Calculated properties

r2SCAN+U predicts that Ni16HfSi15O48 [P1] has a bulk modulus of 115 GPa.
r2SCAN predicts that the (100) face of cubic GaCa3O [Pm-3m] has a surface energy of 0.77 J/m².